Calculated properties

AgBC4N4 (P-43m), Cr substituting for B, 1 in 4
functional: r2SCAN+rVV10
total magnetization of the cell: 3 Bohr magnetons
largest atomic spin magnetic moment: 2.454 Bohr magnetons

La2Ru3Co (R-3m), Y substituting for La, 1 in 8
functional: PBEsol
substitutional energy: -0.39 eV

monoclinic Cs$_{4}$PbGe$_{3}$Sb$_{4}$ (No. 8)
functional: HSE06
E$_{mix}$ (ref. CsGeSb and CsPbSb, both P63mc): 15.33 meV/atom

TaAu5 (Amm2), Zr substituting for Ta, 1 in 6
functional: r2SCAN+SOC
remark: doubtful: it includes the strain energy of another functional's geometry
substitutional energy: -1.47 eV

rhombohedral ordered In$_{0.6}$Al$_{0.4}$P$_{0.2}$Sb$_{0.8}$(11-20) (No. 160), 8.8-Å-thick slab
functional: PBEsol
IP: 4.86 eV

monoclinic ordered PbS$_{0.2}$Se$_{0.4}$Te$_{0.4}$ (No. 12)
functional: PBEsol
remark: doubtful: it relaxed to a cell whose proportions differ from the given one's by over 8%
formation energy: -0.47 eV atom⁻¹

orthorhombic ScFeCo$_{2}$Sb$_{2}$(100) (No. 31), 8.3-Å-thick slab
functional: BEEF-vdW
total magnetic moment per atom: 0.48 μ_B/atom

cubic Ta$_{3}$V$_{5}$Mo$_{4}$Os$_{4}$ (No. 215)
functional: LDA
remark: doubtful: it includes the strain energy of another functional's geometry
formation energy: -0.25 eV atom⁻¹

trigonal U$_{2}$N$_{2}$Te (No. 164), neutral U vacancy (V$_\text{U}$), 30 atoms per supercell
functional: HSE06
electronic density of states near the Fermi level (within about 0.4 eV): 0.232 states/eV per atom
spin polarisation near the Fermi level: 98.81 %
total magnetization of the cell: 18 Bohr magnetons
largest atomic spin magnetic moment: 1.617 Bohr magnetons

monoclinic InHBr(001) (No. 12), 17.9-Å-thick slab
functional: LDA
electron affinity: 3.30 eV

orthorhombic K$_{2}$PtSb$_{2}$(100) (No. 63), 13.8-Å-thick slab
functional: r²SCAN
remark: doubtful: the cells may differ in a second way, such as a distortion that only some of them made, so their differences needn't come from the stated change
calculated lowest direct band-gap energy E$_{dir}$: 0.690 eV

trigonal ordered HfSSe$_{0.75}$Te$_{0.25}$ (No. 156), substitutional O impurity at the S site (O$_\text{S}$) (site 1 of 4), 1 in every 12 substituted
functional: rVV10
substitutional energy: -2.19 eV

Al2B5N7 (R3m), Zn substituting for B (site 2 of 5), 20% Zn
functional: PBEsol+SOC
calculated widest gap in the density of states around E$_{F}$: 2.091 eV
calculated electronic gap between occupied and empty levels: 0.000 eV

ThCr2Si2-type RbCo$_{2}$Se$_{2}$(101), 11.0-Å-thick slab
functional: PET-OMat-S (machine-learned potential)
surface energy per unit area: 0.38 J/m²

cubic RhNi$_{3}$(111) (No. 221), 6.2-Å-thick slab
functional: HSE06
calculated band gap: 0.00 eV

rhombohedral ordered Cd$_{0.5}$Zn$_{0.5}$Se$_{0.75}$Te$_{0.25}$ (No. 160), substitutional Cu impurity at the Cd site (Cu$_\text{Cd}$) (site 1 of 2), 1 in every 8 substituted
functional: LDA
remark: doubtful: the moment doesn't fit the electron count, so bands are partly filled on this k-mesh
calculated widest gap in the density of states around E$_{F}$: 0.246 eV
calculated electronic gap between occupied and empty levels: 0.000 eV

Hf5Mo5Ge6 (P321)
functional: optB88-vdW
electronic density of states near the Fermi level (within about 0.4 eV): 0.684 states/eV per atom

AuCuSeS3 (P21/m), Ga substituting for Se, 12.5% Ga
functional: HSE06
remark: doubtful
total magnetization of the cell: 1 Bohr magnetons

monoclinic Ta$_{2}$CrS$_{6}$ (No. 12), atomically thin sheet, 1 monolayer
functional: HSEsol
total magnetic moment per atom: 0.31 μ_B/atom

orthorhombic ordered TaW$_{1.5}$Mo$_{1.5}$ (No. 25), substitutional Nb impurity at the Mo site (Nb$_\text{Mo}$) (next to 4 Mo, 2 Ta and 2 W), 1 in every 12 substituted
functional: r²SCAN
electronic density of states near the Fermi level (within about 0.4 eV): 0.457 states/eV per atom

Sc5Pt4Sn (P4/mmm), (110) surface, 9.2 Å film
functional: r2SCAN+rVV10+SOC
calculated band gap: 0.00 eV

Nb8Fe (Fmmm), (010) surface, 14.5 Å film
functional: HISS
calculated band gap: 0.00 eV

monoclinic Pt$_{2}$Ag$_{3}$ (No. 10), neutral C interstitial (C$_\text{i}$), Ag-rich environment, 40 atoms per supercell
functional: r²SCAN
ΔE$_{f}$: 1.41 eV

hexagonal ZrMn$_{6}$AlSn$_{5}$ (No. 187), substitutional Sb impurity at the Sn site (Sb$_\text{Sn}$) (site 2 of 4), with 6.67% antimony
functional: r²SCAN
remark: doubtful: the cell isn't fully relaxed
electronic density of states near the Fermi level (within about 0.4 eV): 0.706 states/eV per atom
spin polarisation near the Fermi level: -22.11 %
total magnetization of the cell: 48.6 Bohr magnetons
largest atomic spin magnetic moment: 3.113 Bohr magnetons